CdZnSSe (space group P3m1) / LDA / heat of formation -0.7 eV/atom
orthorhombic barium titanate / PBE / heat of formation -3.1 eV/atom [experiment: BaTiO3 (P4mm): formation enthalpy = -1659.8 kJ/mol (298 K)]
Mn$_2$CoAuGe$_2$ (space group P$\bar{6}$m2) / MACE-MPA-0 (machine-learned potential) (remark: not the ground state) / heat of formation 0.0 eV/atom
EuPt$_3$ (space group Fm$\bar{3}$m) / PBEsol / heat of formation -0.4 eV/atom
Si3As4 (space group Fd-3m) / r²SCAN / heat of formation 0.1 eV/atom
spinel magnesium scandium sulfide, relaxed from I$\bar{4}$2d / r²SCAN / heat of formation -2.1 eV/atom
Mn$_2$CoNiGe$_2$ (space group P$\bar{6}$m2) / r²SCAN (remark: doubtful: it includes the strain energy of another functional's geometry) / heat of formation -0.2 eV/atom
Zn$_2$PCl (space group P3m1) / PBEsol+D3(BJ) / heat of formation -0.4 eV/atom
Ta$_3$IrSi$_4$ (space group Pm) / PBEsol / heat of formation -0.4 eV/atom
TiNbCN (space group P3m1) / PBE / heat of formation -0.8 eV/atom
BaTiO2Te (space group I4mm) / PBEsol / heat of formation -2.2 eV/atom
CrW2CN2 (space group Amm2) / PBEsol / heat of formation -0.4 eV/atom
VRu$_2$O$_6$ (space group C2/c) / PBE+U / heat of formation -1.7 eV/atom
Mg$_3$Sb (space group Pm$\bar{3}$m) / rSCAN / heat of formation -0.2 eV/atom
ScYTa$_2$O$_8$ (space group C2) / PBEsol / heat of formation -3.3 eV/atom
Co$_4$HfTiGe$_4$ (space group Cmmm) / PBE / heat of formation -0.3 eV/atom